With rev-vdW-DF2 on r²SCAN+rVV10 geometries, we obtain for a single B atom on a pristine freestanding hexagonal SiO2 bilayer (at the penetration transition state) a total magnetic moment μ_tot (spin contribution) of 1 μ_B.
Calculations on interstitial H near the interface of SiO2 on Si0.75Ge0.25(110) strained to Si (5.2 Å into the amorphous SiO2 from interface 2, bonded to 1 O at charge +1, bonded to 1 Si at charge -1) with HSE06 (remark: one site in one model; its depth differs with its charge) yield an integrated spin density in charge state -1 of 0.00 μ_B, a shortest interatomic distance from the H atom to a bonded neighbour, Si, charge state -1 of 1.535 Å and an IAO atomic charge of H for the defect in charge state -1 of -0.28 e.
With HSE06, we obtain for a V_O + NH complex near the a-HfO2/a-In2O3 interface (within non-crystalline In2O3, 0.6 Å from interface no. 1) (remark: one site in one model) an integrated spin density in charge state +2 of 0.00 μ_B.
With HSE06, we obtain for an O vacancy near the interface of orthorhombic Hf0.5Zr0.5O2(100) on amorphous SiO2 (4.5 Å into the orthorhombic Hf0.5Zr0.5O2 layer from interface 2, coordinated by 1 Hf plus 2 Zr) (remark: one site in one model) an integrated spin density in charge state +2 of 0.00 μ_B and a minimum Hf-Zr distance across the vacancy (q = +2) of 3.80 Å.
With HSE06, we obtain for Se_i (intralayer) in free-standing monolayer 1T-PtSe2 (remark: the same atoms are lower as another defect; such sites, shapes and spins missed their lab check) a total magnetic moment (spin only) in charge state +2 of 0.0 μ_B, a total magnetic moment (spin only) in charge state +1 of 1 μ_B and a total magnetic moment (spin only) in charge state -1 of 1 μ_B.
Calculations on a C dangling bond (backed by three Si, a C adatom over a second-layer C) near the interface of SiO2 on the polar faces of 4H-SiC (0.4 Å into the amorphous SiO2 from interface 1, the Si face, (0001), of 4H-SiC against SiO2) with HSE06 (remark: one site in one model) yield an integrated spin density in charge state +1 of 0.00 μ_B, a minimum bond length at the C atom (C–C bond), charge state +1 of 1.674 Å and an IAO atomic charge of C for the defect in charge state +1 of -0.64 e.
With r²SCAN, we obtain for amorphous SiOₓ (x = 1.5) containing one interstitial La atom (net charge +2, mean of per-cell minimum-energy sites) (remark: the glass is a bond-switching model) a net spin magnetization of 1 μ_B.
With HSE06, we obtain for an O vacancy near the interface of Si2N2O on Si(001) (1.8 Å into the amorphous Si2N2O from interface 2, at a site bonded to 2 Si) (remark: one site in one model) an integrated spin density in charge state +2 of 0.00 μ_B and a shortest Si–Si internuclear distance across the vacancy with defect charge q = +2 of 4.30 Å.
Calculations on vacant N site near the boundary between Al2O3 and GaN(0001) (depth 6.2 Å in GaN, interface 2 = N-polar (000-1) GaN meeting Al2O3, 4 Ga nearest neighbours) with HSE06 (remark: one site in one model) yield an integrated spin density in charge state +2 of 1 μ_B, a shortest Ga–Ga internuclear distance across the vacancy with defect charge q = +2 of 3.51 Å and a maximum Hirshfeld spin moment on a single atom (Ga), charge state +2 of 0.15 μ_B.
With HSE06, we obtain for Pt adatom on freestanding monolayer 1T-SnS2 (remark: such sites, shapes and spins missed their lab check) a total magnetic moment (spin only) in charge state +2 of 0.0 μ_B, a d(Pt–S) to the nearest neighbour at q = +2 of 2.25 Å, a vertical height of Pt above the outermost atomic layer of the monolayer, charge state +2 of 0.16 Å, a q_Bader(Pt), charge state +2 of 0.12 e, a total magnetic moment (spin only) in charge state +1 of 1 μ_B and a d(Pt–S) to the nearest neighbour at q = +1 of 2.29 Å.
Calculations on (C_O + F) near the a-SiO2/a-InGaZnO4 interface (model 2) (within non-crystalline InGaZnO4, 2.0 Å from interface no. 1) with HSE06 (remark: one site in one model) yield an integrated spin density in charge state +2 of 1 μ_B and a maximum Hirshfeld spin moment on a single atom (C), charge state +2 of 0.34 μ_B.
Calculations on a Si monovacancy near the interface between Si3N4 and Si(001) (depth 3.8 Å in Si (interface 2), site coordinated by 4 Si) with HSE06 (remark: one site in one model) yield an integrated spin density in charge state +1 of 1 μ_B, a shortest Si–Si internuclear distance across the vacancy with defect charge q = +1 of 2.59 Å and a maximum Hirshfeld spin moment on a single atom (Si), charge state +1 of 0.39 μ_B.
Calculations on La on W's site in free-standing monolayer 2H-WS2 with HSE06 (remark: the spin is unsure; such sites, shapes and spins missed their lab check) yield a total magnetic moment (spin only) in charge state +1 of 2 μ_B and a total magnetic moment (spin only) in charge state 0 of 1 μ_B.
With HSE06, we obtain for V_O defect in the interface region of a-Al2O3 on a-SiO2 (distance to interface 1 = 0.6 Å, in a-Al2O3, nearest neighbors 1 × Al, 1 × Si) (remark: one site in one model) an integrated spin density in charge state +1 of 1 μ_B, a minimum Si-Al distance across the vacancy (q = +1) of 3.27 Å and a maximum Hirshfeld spin moment on a single atom (Si), charge state +1 of 0.59 μ_B.
With HSE06, we obtain for interstitial O near the interface of orthorhombic HfO2(100) on amorphous SiO2 (1.3 Å into the amorphous SiO2 from interface 1, bonded to 1 O + 1 Si at charge 0, bonded to 1 Hf + 1 Si at charge -2) (remark: one site in one model) an integrated spin density in charge state -1 of 1 μ_B, a shortest interatomic distance from the O atom to a bonded neighbour, Si, charge state -1 of 1.776 Å, an IAO atomic charge of O for the defect in charge state -1 of -0.51 e and a maximum Hirshfeld spin moment on a single atom (O), charge state -1 of 0.79 μ_B.
Calculations on S-substitutional Br in freestanding ML GaS with HSE06 (remark: such sites, shapes and spins missed their lab check) yield a total magnetic moment (spin only) in charge state -1 of 0.0 μ_B, a d(Br–Ga) to the nearest neighbour at q = -1 of 2.41 Å and a q_Bader(Br), charge state -1 of -0.57 e.